| compound | system | method | remark | result |
|---|---|---|---|---|
| isolated neutral Ga–Cs atom pair | lowest state found, E(AB) − E(A) − E(B) | scalar-relativistic MP2 | not checked against measurements | interaction energy ΔE_int at 0.45 Å 3358.1 eV; interaction energy ΔE_int at 0.5 Å 2422.6 eV; interaction energy ΔE_int at 0.6 Å 1362.7 eV; interaction energy ΔE_int at 0.7 Å 814.6 eV; interaction energy ΔE_int at 0.8 Å 494.4 eV; interaction energy ΔE_int at 0.9 Å 303.6 eV |
| the gas-phase dissociative ionization e⁻ + Si(SiH3)F2 → Si(SiH3)F⁺ + F + 2 e⁻ | - | B2GP-PLYP-D3(BJ)//ωB97X-D3(BJ) | not checked against measurements | thermodynamic threshold (T = 0 K) 13.54 eV |
| TiO2 (α-PbO2 prototype, 8 f.u.) with 1 Ga-for-Ti and 1 Sb-for-Ti substitutions | minimum-energy configuration among those examined, at zero applied stress | DFT-LDA | the same calculation in r2SCAN+rVV10 missed its lab check; these methods wrongly put other TiO2 phases below rutile; the α-PbO2-type cell's phonons weren't tested | total energy with respect to the rutile phase -22.1 meV per formula unit |
| amorphous SiO2 with 4.1 OH per nm² | reaction O-H* + ZrCl4 → O-ZrCl3* + HCl, 1.45 nm² cell | r2SCAN+rVV10 | not checked against measurements; one patch of a glass that a learned potential made; the slab has a lower form | E(adsorbed products) − E(separated reactants) -1.01 eV; reaction energy to the fully separated products, referenced to the separated reactants -0.52 eV; desorption energy of the gaseous by-product 0.50 eV |
| dissociation of adsorbed SiHCl3 into SiHCl2* and Cl* on Si-terminated C54 TiSi2(111) | - | harmonic transition-state theory on optB88-vdW//rev-vdW-DF2 | the same calculation in rev-vdW-DF2 missed its lab check on barriers; a lower path, on which other bonds change too, may exist | log10(k_rev/s⁻¹) at 300 °C, per site at unit coverages 2.4; log10 of the reactive sticking coefficient at 300 °C -6.1 |
| Cl adsorbed on Ge(110):H, one H per top Ge atom | at an adsorbate coverage of 0.74 per square nanometre | ωB97M-V//r2SCAN+rVV10 | not checked against measurements; a bond of the surface opens | adsorption energy (negative if bound) -1.48 eV; adsorption energy using one-half the total energy of free Cl2 as the zero -0.23 eV |
| a free-standing (11-20) film of 10 cation layers cut from wurtzite (P63mc) AlN | in-plane lattice relaxed, with areas as cut, bare | r2SCAN on r2SCAN+rVV10 geometries | not checked against measurements | surface energy (mean of both faces) 2.5 J/m2; energy relative to bulk wurtzite (P63mc) 422.9 meV per cation; magnitude of the vacuum potential step across the slab 0.00 eV |
| electron-induced dipolar dissociation of gaseous C2F5CN into C2F5⁺ and CN⁻ | parent molecule: pentafluoropropionitrile | ωB97M-V//ωB97X-D3(BJ) | not checked against measurements | thermodynamic threshold (T = 0 K) 9.94 eV |